1. a 6-atom Ir cluster on bare wurtzite ZnO(10-10), lowest form found, unreacted with the surface: DFT (PBEsol) (remark: the same calculation in r2SCAN+rVV10 missed its lab check; a larger cell may hold a lower, longer shape; rests on an intact structure that is metastable against reacting with the surface) cluster binding energy per atom vs. separated adatoms on the surface (positive = bound) 2.78 eV, energy required to detach a single atom from the cluster onto the bare surface as an isolated adatom 3.63 eV, energy per atom relative to the bulk metal 2.52 eV, cluster binding energy per atom with respect to atoms in vacuum (> 0 if bound) 5.86 eV, reaction energy for dissociation into adsorbed fragments of 4 and 2 atoms 4.33 eV
2. reaction H2O* + O* → 2 OH* on Si-terminated C54-TiSi2(111): harmonic transition-state theory on r2SCAN+rVV10//rev-vdW-DF2 (remark: the same calculation in rev-vdW-DF2 missed its lab check on barriers) log10 of the forward rate constant in s⁻¹ at 200 °C, per site at unit coverages 11.7, log10 of the forward rate constant in s⁻¹ at 300 °C, per site at unit coverages 11.7, log10 of the forward rate constant in s⁻¹ at 400 °C, per site at unit coverages 11.7, log10 of the reverse rate constant in s⁻¹ at 300 °C, per site at unit coverages 9.9
3. amorphous InGaZnO4, Zn atom (bonded to 5 O at 1.87 to 2.26 Å), undefected host, quenched structure no. 5: r2SCAN meta-GGA (remark: such values missed their lab check; a learned potential made the glass) C_Q(⁶⁷Zn) 28.0 MHz, electric-field-gradient (EFG) asymmetry η 0.34
4. a-InGaO (In:Ga = 1:5), O atom (bonded to 3 Ga; 3.06 Å from the defect) at an O vacancy holding one H (charge -1; as H on metal; the missing O was bonded to 3 Ga; nearest metals Ga at 2.1 Å, Ga at 2.2 Å, Ga at 2.3 Å, Ga at 3.1 Å and Ga at 3.7 Å): LAK on r2SCAN geometries (remark: such values missed their lab check; a learned potential made the glass; metals trap two of the electrons, and in HSE06 such forms are almost never as stable as charge +1; includes a lasting rearrangement of the glass) ¹⁷O quadrupolar coupling constant C_Q 4.88 MHz
5. gas-phase dissociative ionization e⁻ + SnH3(NHtBu) → SnH3⁺ + NHtBu + 2 e⁻: B2GP-PLYP-D3(BJ)//ωB97X-D3(BJ) (remark: not checked against measurements) 0 K thermochemical limit for the reaction 10.49 eV
6. the reaction SiClF2* → SiF2* + Cl* on Si-terminated Mo3Si(110): harmonic transition-state theory on rev-vdW-DF2 (remark: this method missed its lab check on barriers) 200 °C forward rate constant, log10(k/s⁻¹) 8.4, 300 °C forward rate constant, log10(k/s⁻¹) 9.3, 400 °C forward rate constant, log10(k/s⁻¹) 9.9, log10 of the reverse rate constant in s⁻¹ at 300 °C, per site at unit coverages 11.8
7. AlN, N-on-Al antisite, μ_tot(q = 0) = 0 μB, μ_tot(q = -1) = 1 μB, q = -1 in a metastable atomic configuration: HISS mass-weighted structural difference ΔQ = (Σ mi ΔR_i²)^½ between charge states 0 and -1 3.75 amu^½ Å, largest shift in atomic position between the relaxed 0 and -1 charge states 0.61 Å
8. zinc-blende Si0.5Ge0.5, Fe interstitial, an ordered alloy, charge +1, spin 3/2, about C3v symmetry, nucleus: Ge with 4 Si at 2.40 to 2.47 Å and 1 Fe at 2.78 Å, 2.78 Å from the atom with the most spin, mean of 3 alike: r2SCAN on HSE06 geometries Voronoi spin population of the atom 0.017 electrons
9. Si, W interstitial, charge +1, spin 1/2, about C3v symmetry, nucleus: Si with 4 Si at 2.35 to 2.36 Å, 6.09 Å from the atom with the most spin, mean of 6 alike: HSE06 hybrid DFT (remark: sensitive to the k-mesh) Voronoi spin population of the atom 0.004 electrons, p-projected spin magnetization within the atom's PAW sphere 0.002 electrons
10. a-InGaO (In:Ga = 3:1), O atom (bonded to 2 In and 1 Ga; 3.99 Å from the defect) at an O vacancy (charge +2; the missing O was bonded to 3 In; nearest metals In at 2.3 Å, In at 2.5 Å, In at 2.6 Å, In at 2.6 Å and Ga at 3.5 Å): r2SCAN meta-GGA (remark: not checked against measurements; a learned potential made the glass; without the cell's charged background, about 0.2 eV higher per unit of positive charge; with the core hole its sign may differ) O 1s binding energy shift without final-state effects, relative to the O average in the defect-free film -0.06 eV, O 1s BE shift (initial state only, same atom, defective minus pristine) -0.17 eV
11. oxygen-deficient Al-doped rutile TiO2 (2 Ti-site Al and 1 O vacancy in 8 f.u.), single-domain epitaxial (110) film at 0 K, biaxial strain of +1%, fixed cell, most stable of the arrangements tested, Cm phase, ideal rutile frame with a ≤ b: DFT-LDA (remark: the same calculation in r2SCAN+rVV10 missed its lab check; the cell is polar, so this may be a frozen ferroelectric's response; undoped rutile TiO2 comes out much too soft) smallest eigenvalue of the static dielectric tensor 35.1, intermediate principal value of the static permittivity tensor 40.3, largest principal static dielectric constant 117
12. N,N'-diisopropylacetamidine adsorbed on hydroxylated α-Al2O3(0001), with 15.3 bridging OH per nm², undissociated, 0.73 molecules/nm²: r2SCAN+rVV10 net atoms-in-molecules (Bader) charge on the adsorbate 0.02 e, VL shift upon adsorption -0.07 eV
13. β-Ga2O3 (C2/m) with Sn on 8.33% of the Ga sites (3.2×10²¹ cm⁻³), periodic array of neutral dopants, site beside 6 O, at the undoped r2SCAN lattice, site symmetry m, no spin-orbit coupling: LAK on r2SCAN geometries (remark: not checked against measurements) electron Fermi energy (EF − Ec) with the donors replaced by host atoms and their electrons compensated by jellium 1.889 eV
14. solid Ru(C12H21O)(C5Me5) (C12H21O has SMILES C=C(C=C([O-])C(C)(C)C)C(C)(C)C), molecular crystal, space group P212121, 4 formula units per primitive cell: rev-vdW-DF2 (remark: this method missed its lab check on differences between like compounds; this functional's sublimation energies depend on the pseudopotentials) electronic sublimation energy (no vibrational corrections) 124.3 kJ mol⁻¹, approximate solid-to-gas enthalpy change at 298 K (static energy change − 2RT) 119.4 kJ mol⁻¹, energy cost of breaking up the lattice into free molecules without geometry relaxation 130.3 kJ mol⁻¹, energy change on relaxing an isolated molecule from its crystal geometry -5.9 kJ mol⁻¹
15. EI fragmentation CF3CN + e⁻ → [CN]⁺ + CF3 + 2e⁻ (gas phase), parent molecule: trifluoroacetonitrile: ωB97M-V//ωB97X-D3(BJ) 0 K thermochemical limit for the reaction 18.95 eV
16. the aqueous cleavage of the Si-N bond of Si(SiH3)(NH2)2-NHSiH3 (a cluster model of silicon-rich nitride) by HF2⁻, 3 further explicit waters, etchant at 1 mol/L, an alternative to the lowest path found, associative path: ωB97M-V/C-PCM//B3LYP-D4 (remark: this method missed its lab check; ωB97M-V's Si-N barriers are far below those from measured etch rates) activation free energy at 25 °C (largest rise from the reactants or any earlier minimum) 79.8 kJ mol⁻¹